SrCaYAgSe4 [P2/m], (001) biaxial strain, ε = -1.6%
functional: PBEsol
calculated lowest direct bandgap: 1.085 eV

CaHfIr2Al [I-4m2]
functional: r2SCAN
intrinsic resistivity at 300 K: 25.8 uOhm cm

MgSn5 [Cmmm]
functional: HSE06
remark: doubtful: it relaxed to a cell whose proportions differ from the given one's by over 8%
lowest q = 0 optical phonon frequency ν_opt (minus sign if imaginary): 14.12 cm⁻¹

moncheite (PtTe2)
functional: HSEsol
remark: without LO-TO splitting
maximum zone-center phonon frequency (no LO-TO splitting): 181 cm⁻¹

CsMg2Cd2Bi3 [P4mm]
functional: HSE06
calculated bandgap: 0.48 eV

BaRhSi2 [R-3m]
functional: LDA
V/N: 20.8 Å³/atom

Zn3CdSSeTe2 [Cm]
functional: r2SCAN
lowest q = 0 optical phonon frequency ν_opt (minus sign if imaginary): 55.83 cm⁻¹

Cs4ZnP2 [R-3m]
functional: r2SCAN
average electron effective mass: 0.32 m_0

ScZrSnN [P6_3mc]
functional: HSE06
N(E) within ~0.2 eV of EF: 0.316 states/eV per atom

Cu2CdSnSe3Te [Cm], (010) biaxial strain, ε = -0.5%
functional: HSE06
calculated lowest direct bandgap: 0.697 eV
energy relative to the unstrained structure: 0.500 meV/atom
mean biaxial stress (tension positive): -0.527 GPa

CdHfO3 [R-3], in the unit cell of MgHfO3
functional: DD-RSH-CAM
calculated lowest direct bandgap: 6.755 eV

Mo2GeSi3 [P4/nmm]
functional: PBEsol
N(E) within ~0.4 eV of EF: 0.145 states/eV per atom
polycrystalline shear modulus in the Voigt-Reuss-Hill approximation: 181.4 GPa
VRH-averaged elastic modulus E: 422.2 GPa
C11: 453.8 GPa
C12: 61.45 GPa
C13: 93.78 GPa